Calculated properties

Formula, Case, Functional, Remark, Shortest O–Al bond [Å], Distance from O to its farthest bonded Al neighbor [Å], O–Si(ads) bond length [Å]
bare amorphous Al2O3, "surface O atom (bonded to 2 Al, and to Si of the adsorbate; 0.1 Å above the adsorbate-free surface's top heavy atom) beside reacted SiMe3Cl (split into C3H9Si (on O) and Cl (on Al)), coverage 0.90 per nm²", r2SCAN+rVV10, "one small patch, and a learned potential made the glass; other products may be lower", 1.83, 1.93, 1.72